amorphous Co31Ni26Fe23B20; r2SCAN (remark: a learned potential made the glass; this method failed its lab check); lattice thermal conductivity κL at 300 K: 0.87 W/mK
amorphous Fe63Zr20P17; r2SCAN (remark: a learned potential made the glass; this method failed its lab check); lattice thermal conductivity κL at 300 K: 0.71 W/mK
amorphous B20Co40Fe40 alloy; r2SCAN (remark: a learned potential made the glass; this method failed its lab check); lattice thermal conductivity κL at 300 K: 0.93 W/mK
amorphous Fe50Co38B12; r2SCAN (remark: a learned potential made the glass; this method failed its lab check); lattice thermal conductivity κL at 300 K: 0.97 W/mK
amorphous Fe78Co12P10; r2SCAN (remark: a learned potential made the glass; some cells are partly ordered; this method failed its lab check); lattice thermal conductivity κL at 300 K: 0.95 W/mK
amorphous Fe74P18B8 alloy; r2SCAN (remark: a learned potential made the glass; this method failed its lab check); lattice thermal conductivity κL at 300 K: 0.88 W/mK
amorphous Co79B11Si10; r2SCAN (remark: a learned potential made the glass; this method failed its lab check); lattice thermal conductivity κL at 300 K: 0.93 W/mK
amorphous Co79Ta11Fe10 alloy; r2SCAN (remark: a learned potential made the glass; some cells are partly ordered; this method failed its lab check); lattice thermal conductivity κL at 300 K: 0.81 W/mK